Simulation summary

Ruddlesden-Popper Sr₃Fe₂O₆ / r2SCAN meta-GGA (remark: not the ground state) / N(E) within ~0.4 eV of E_F: 0.165 states/eV per atom / electron spin polarization in an energy window around E_F: -50.42 % / maximum local spin moment: 3.730 μB